Simulation summary

compound & space group & system & functional & result \\
\hline
hexagonal Ta3N & P-6m2, hexagonal & - & rVV10 & near-Fermi-level density of states (DOS, window half-width ≈ 0.2 eV) 0.745 states/eV per atom; mean magnitude of the group velocity on the Fermi surface 3.801 10⁵ m/s \\
trigonal Dy2CN2O2 & P-3m1, trigonal & - & PBEsol+SOC & near-Fermi-level density of states (DOS, window half-width ≈ 0.2 eV) 1.952 states/eV per atom; largest atomic spin magnetic moment 4.746 μ_B; highest atom-resolved orbital moment mL in absolute value 2.613 μ_B \\
tetragonal Fe5SiAs & P4/mmm, tetragonal & -1% (001) biaxial strain & PBEsol+SOC & near-Fermi-level density of states (DOS, window half-width ≈ 0.2 eV) 1.103 states/eV per atom; largest atomic spin magnetic moment 2.190 μ_B; highest atom-resolved orbital moment mL in absolute value 0.055 μ_B \\
tetragonal SrZrPd2 & P4/mmm, tetragonal & -1% (001) biaxial strain & HSE & near-Fermi-level density of states (DOS, window half-width ≈ 0.2 eV) 0.533 states/eV per atom; mean magnitude of the group velocity on the Fermi surface 4.799 10⁵ m/s; total energy per atom referenced to zero strain 2.403 meV per atom; mean biaxial stress (tension positive) -1.719 GPa \\